| Compound | Case | Method | Remark | Result |
|---|---|---|---|---|
| bare Ru(0001) | reaction [C5H6O2]H* + Hf(NMe2)4 → [C5H6O2]Hf(NMe2)3* + HNMe2 (Hf(NMe2)4 = tetrakis(dimethylamido)hafnium) at a full inhibitor layer of acetylacetone (enol) (bound by Hacac → C5H7O2* + ½ H2; 2.5 per nm²), 1.57 nm² cell, gas at 10 Pa | transition-state theory on r2SCAN+rVV10 | not checked against measurements; with estimated vibrations | Arrhenius activation energy of the reaction from the adsorbed state at 250 °C 0.64 eV; base-10 logarithm of the Arrhenius A factor for reaction from the adsorbed precursor state in s⁻¹ at 250 °C 8.6; log k (base 10, k in s⁻¹) for the surface reaction from the adsorbed state at 250 °C 2.4; log k<sub>b</sub> (base 10, backward reaction, s⁻¹) at 250 °C -0.8; E<sub>a</sub> for desorption of the gaseous product (Arrhenius, 250 °C) 0.76 eV; log10 of the pre-exponential of the product desorption step in s⁻¹ at 250 °C 18.1 |
| bare (100) face of TiN | reaction MoO2Cl2 → MoO2Cl* + Cl* at a full inhibitor layer of benzotriazole (bound by benzotriazole → C6H4N3* + ½ H2; 5.0 per nm²), 1.78 nm² cell, gas at 10 Pa | transition-state theory on r2SCAN+rVV10 | not checked against measurements; its electronic state is in doubt; with estimated vibrations | Arrhenius activation energy of the reaction from the adsorbed state at 400 °C 2.70 eV; base-10 logarithm of the Arrhenius A factor for reaction from the adsorbed precursor state in s⁻¹ at 400 °C 10.5; log k (base 10, k in s⁻¹) for the surface reaction from the adsorbed state at 400 °C -9.7; log k<sub>b</sub> (base 10, backward reaction, s⁻¹) at 400 °C 0.2; base-10 logarithm of the per-site forward rate in s⁻¹ at 400 °C, assuming no reverse reaction -19.4 |
| a-Al<sub>2</sub>O<sub>3</sub> slab with 7.2 surface OH per nm² | reaction Mo(CO)6 → Mo(CO)5* + CO at a full inhibitor layer of (dimethylamino)dimethyl(octyl)silane (bound by SiMe2(nOct)(NMe2) + H* → SiC10H23* + C2H7N; 2.7 per nm²), 1.11 nm² cell, gas at 10 Pa | transition-state theory on ωB97M-V//r2SCAN+rVV10 | not checked against measurements; from a constrained structure, not a true saddle; one patch of a glass that a learned potential made; the slab has a lower form; with estimated vibrations | Arrhenius activation energy of the reaction from the adsorbed state at 250 °C 6.48 eV; log k (base 10, k in s⁻¹) for the surface reaction from the adsorbed state at 250 °C -50.2; log10 of the reactive sticking probability at 250 °C -60.3 |
| amorphous Si<sub>3</sub>N<sub>4</sub> with surface densities of 4.3 NH<sub>2</sub> and 4.3 NH per nm² | reaction N-H* + SiH3(NSi2H6) → N-SiH2(NSi2H6)* + H2, 1.16 nm² cell, gas at 10 Pa | transition-state theory on optB88-vdW//r2SCAN+rVV10 | r2SCAN+rVV10 missed its lab check on sticking probabilities; a lower path may exist; an unconfirmed saddle; its edge-sharing tetrahedra may be unusually reactive; one patch of a glass that a learned potential made; the slab has a lower form; with estimated vibrations | Arrhenius activation energy of the reaction from the adsorbed state at 250 °C 1.01 eV; log k (base 10, k in s⁻¹) for the surface reaction from the adsorbed state at 250 °C 2.3; log k<sub>b</sub> (base 10, backward reaction, s⁻¹) at 250 °C -3.5; log10 of the reactive sticking probability at 250 °C -8.4 |
| methylated amorphous SiO2 (a model of SiOCH), with 2.8 Si-CH3 and 1.4 OH per nm² | reaction O-H* + SiH2(NEt2)2 → O-SiH2(NEt2)* + HNEt2 (SiH2(NEt2)2 = bis(diethylamino)silane) at a full inhibitor layer of (dimethylamino)trimethylsilane (bound by SiMe3(NMe2) + H* → SiC3H9* + C2H7N; 0.7 per nm²), 1.45 nm² cell, gas at 10 Pa | transition-state theory on ωB97M-V//r2SCAN+rVV10 | not checked against measurements; a higher saddle may lie on the way; an unconfirmed saddle; one patch of a glass that a learned potential made; the slab may have a lower form; with estimated vibrations | Arrhenius activation energy of the reaction from the adsorbed state at 250 °C 1.06 eV; log k (base 10, k in s⁻¹) for the surface reaction from the adsorbed state at 250 °C 1.2; log10 of the reactive sticking probability at 250 °C -10.5 |
| clean W(110) surface | reaction MoCp2H2 → MoH(C5H5)2* + H* (MoCp2H2 = bis(cyclopentadienyl)dihydridomolybdenum) at a full inhibitor layer of butanethiol (bound by BuSH → C4H9* + S* + ½ H2; 2.7 per nm²), 1.48 nm² cell, gas at 10 Pa | transition-state theory on rev-vdW-DF2//r2SCAN+rVV10 | not checked against measurements; a spectator ligand has slipped on or left its metal; an unconfirmed saddle; the inhibitors move aside, over an unknown barrier; the top may be a constrained point on the way into the layer; with estimated vibrations | Arrhenius activation energy of the reaction from the adsorbed state at 250 °C 0.60 eV; log k (base 10, k in s⁻¹) for the surface reaction from the adsorbed state at 250 °C 6.5; log k<sub>b</sub> (base 10, backward reaction, s⁻¹) at 250 °C 7.1; log10 of the reactive sticking probability at 250 °C -5.6 |
| clean Cu(111) surface | reaction [C2H5O]* + MoO2Cl2 → Cl* + [C2H5O]MoO2Cl at a full inhibitor layer of ethanol (bound by EtOH → C2H5O* + ½ H2; 4.7 per nm²), 1.48 nm² cell, gas at 10 Pa | transition-state theory on optB88-vdW//r2SCAN+rVV10 | not checked against measurements; a higher saddle may lie on the way; with estimated vibrations | Arrhenius activation energy of the reaction from the adsorbed state at 400 °C 0.68 eV; log k (base 10, k in s⁻¹) for the surface reaction from the adsorbed state at 400 °C 8.1; log k<sub>b</sub> (base 10, backward reaction, s⁻¹) at 400 °C 10.8; log10 of the reactive sticking probability at 400 °C 0.0 |
| a-Ta<sub>2</sub>O<sub>5</sub> slab with 4.7 surface OH per nm² | reaction Mo(cht)(CO)3 → Mo(cht)(CO)2* + CO (Mo(cht)(CO)3 = tricarbonyl(cycloheptatriene)molybdenum), 1.27 nm² cell, gas at 10 Pa | transition-state theory on HSE06-D3(BJ)//r2SCAN+rVV10 | r2SCAN+rVV10 missed its lab check on sticking probabilities; one patch of a glass that a learned potential made; other bonds change too; the slab has a lower form | Arrhenius activation energy of the reaction from the adsorbed state at 250 °C 1.79 eV; log k (base 10, k in s⁻¹) for the surface reaction from the adsorbed state at 250 °C -5.1; log k<sub>b</sub> (base 10, backward reaction, s⁻¹) at 250 °C 5.0; log10 of the reactive sticking probability at 250 °C -9.4 |
| a-HfO<sub>2</sub> slab with 6.7 surface OH per nm² | reaction WCl5 → WCl4* + Cl*, 1.19 nm² cell, gas at 10 Pa | transition-state theory on optB88-vdW//r2SCAN+rVV10 | r2SCAN+rVV10 missed its lab check on sticking probabilities; a higher saddle may lie on the way; includes a rearrangement of the surface; one patch of a glass that a learned potential made; other bonds change too | Arrhenius activation energy of the reaction from the adsorbed state at 250 °C 0.37 eV; log k (base 10, k in s⁻¹) for the surface reaction from the adsorbed state at 250 °C 8.3; base-10 logarithm of the per-site forward rate in s⁻¹ at 250 °C, assuming no reverse reaction 4.1 |